Computed values

When NbMo (Pm-3m) is calculated with PET-MAD-S 1.6 (machine-learned potential) (remark: without LO-TO splitting), the top zone-centre optical mode is 206 cm-1.
When InGaAsSb (R3m) (keeping the InGaPSb lattice) is calculated with PW91 (remark: without LO-TO splitting), the top zone-centre optical mode is 250 cm-1.